CdIn₄Sb₄Se (R3m, no. 160) by HSE06 hybrid DFT -> computed least direct gap 0.30 eV
CsDyZnSe₃ (Cmcm, no. 63) by r2SCAN+rVV10 -> formation energy -1.67 eV/atom
bcc iron (Im3̄m, no. 229) by r2SCAN meta-GGA -> mean surface energy of the equilibrium shape 2.529 J/m², flatness of the equilibrium shape 1, elongation of the equilibrium shape 1, sphericity of the equilibrium shape 0.98, formation energy of a 5 nm particle 0.227 eV per atom [experimental value: mean surface energy 1.95 J/m²]
Mo3CoB3 (Cmcm) by r2SCAN meta-GGA -> magnetic moment 0.00 μB/atom
Sc₃SbS (Pnma, no. 62), (015)-oriented surface by r2SCAN+rVV10 -> surface energy 1.33 J/m2
Pb4TiO6 (Cc) by HSE06 hybrid DFT -> magnetic moment 0.00 μB/atom
MgCdGe2P4 (I-4) by HSE06 hybrid DFT -> computed band gap 2.19 eV
NbPdB (Cmcm, no. 63), (010)-oriented surface, sites: 1 by RPA, on RPBE's structures -> adsorption energy of H in the RPA -0.38 eV
Bi₈Se₉ (R3̄m, no. 166) by HSE06 with spin-orbit coupling -> narrowing of HSE06's band gap by spin-orbit coupling 0.00 eV
TaNb4B6 (Amm2) by r2SCAN meta-GGA -> shear modulus 218 GPa, Young's modulus 521 GPa
Y₂InSn₃ (Cmmm, no. 65) by r2SCAN+rVV10 -> computed band gap 0.00 eV
MoTeSe (P6₃mc, no. 186) by rev-vdW-DF2 -> formation energy -0.45 eV/atom